DFT results

At the HSE06 level, F on O's site next to interstitial H in alpha-quartz SiO2 [P3221] (in its lowest form at each charge) (remark: the pair may not be bound; not checked against measurements) shows a min eig(Pij), elastic dipole tensor, q = +2, EF − E_VBM = 0 (positive for expansion) of -4.5 eV, an elastic dipole tensor, middle principal component, q = +2, EF at VBM, positive if the defect expands the lattice of -4.1 eV and a maximum principal elastic dipole, charge +2, EF − E_VBM = 0 (positive for expansion) of 2.4 eV.
At the ωB97M-V/SMD//B3LYP-D4 level, the third transition state in the aqueous cleavage of the Si-C bond of Si(OSiH3)3-CH3 (a cluster model of a low-k organosilicate) by NH2O⁻ (3 further explicit waters, etchant at 1 mol/L, associative path; at this point: Si-C breaks and H transfer) shows a WBI(Si–C_leaving) of 0.32, an IAO partial charge of the central Si of 1.74 e and an IAO partial charge of the leaving carbon atom of -0.93 e.
At the B2GP-PLYP-D3(BJ)//ωB97X-D3(BJ) level, gaseous SnCl(OEt) (name: chloro(ethoxo)tin) (remark: not checked against measurements) shows an adiabatic ionisation potential (AIP) of 9.30 eV, an EA_vert of 0.76 eV, an EA_adiab of 1.01 eV and an anion vertical electron detachment energy (VEDE) of 1.18 eV.
At the r2SCAN+rVV10 level, the reaction SiH2(g) + H* → SiH3* (insertion in a surface bond) at a surface Si atom on H-terminated Si(001)-(2×1) under −3.0% in-plane strain (2.22 nm² cell) (remark: not checked against measurements; no saddle was found; the barrier from the intact adsorbed state is unknown) shows an activation energy relative to the initial point of the path of 0.00 eV.
At the r²SCAN level, a Ga atom (bonded to 5 O; 3.95 Å from the defect) at an O vacancy holding one H (charge -1; as H on metal; the missing O was bonded to 2 In, 1 Ga and 1 Zn; nearest metals Zn at 1.9 Å, Ga at 2.0 Å, In at 2.1 Å, In at 2.4 Å and Ga at 3.4 Å) in amorphous 3:1:2 indium-gallium-zinc oxide (remark: such values missed their lab check; a learned potential made the glass; it may ionize in a larger cell; metals trap two of the electrons, and in HSE06 such forms are almost never as stable as charge +1) shows a ⁷¹Ga NMR quadrupolar coupling parameter C_Q of -22.9 MHz and an asymmetry ηQ of the quadrupole coupling tensor of 0.61.
According to HSE06 + Boltzmann transport with a constant relaxation time, LaSn [Cmcm] (r2SCAN structure, axes c < a < b) (remark: the same calculation in r2SCAN missed its lab check on Hall coefficients for a constant mean free path; so anisotropic that a polycrystal's value can lie far from the mean) has an ordinary RH (B ∥ a, B → 0, 295 K) of 1.17 ×10⁻¹⁰ m³/C, a normal Hall coefficient at 295 K (low field along b, negative for n-type conduction) of 11.0 ×10⁻¹⁰ m³/C, an ordinary Hall coefficient R0 in the low-field limit (T = 295 K, H ∥ c, negative for electrons) of 6.97 ×10⁻¹⁰ m³/C and an ordinary ⟨RH⟩ (295 K, B → 0, orientation average) of 6.38 ×10⁻¹⁰ m³/C.
According to r2SCAN+rVV10//rev-vdW-DF2, Ir(CH2CHCH2)2 on CH3C-precovered Ir(111) (3.7 CH3C/nm²) (1.61 nm² cell) (remark: the same calculation in rev-vdW-DF2 missed its lab check on clean surfaces; the clean surface's cell may differ in width) has an adsorption energy penalty vs. the clean surface (positive = weaker binding) of 0.87 eV.
According to PBEsol, Bi on Ta's site at the 1/2⟨111⟩ screw dislocation in Ta [Im-3m] (Burgers vector 1/2⟨111⟩, line along ⟨111⟩, one defect per 8.5 Å of line) has a nearest-neighbor distance of Bi in the bulk of 2.9 Å and a Löwdin partial charge of Bi in bulk material of 0.00 e.
According to a collision-limit estimate on ωB97M-V//PBE0-D3(BJ), the gas-phase reaction Ni(CO)3(NMe3) → Ni(CO)3 + NMe3 (remark: not checked against measurements; unsure, as CCSD(T) disagrees; at the collision or kT/h limit) has an upper-bound log10 k(p→∞) at 400 °C, with k in s⁻¹ of 13.1.
At the rev-vdW-DF2 level, the reaction H2O* + O* → 2 OH* on Ru/Si-terminated CsCl-type RuSi(110) (remark: this method missed its lab check) shows an Ea relative to separately adsorbed reactants of 0.30 eV.
At the r2SCAN+rVV10 level, monoclinic P21/c ZrO2 co-doped with Lu (12.5%) and Nb (12.5%) on the cation sublattice (stress-free, one quasi-random Zr24Lu4Nb4O64 cell) shows a mean Born effective charge on Lu atoms of 3.87 e, a mean Born effective charge on Zr atoms of 5.34 e, a mean Born effective charge on Nb atoms of 6.30 e and a mean Born effective charge on O atoms of -2.64 e.
According to RPBE + defect scattering theory, Pd vacancy in PdSi [Pnma] (remark: not checked against measurements) has an orientationally averaged specific residual resistivity (dilute limit) of 17.8 μΩ cm per at.%.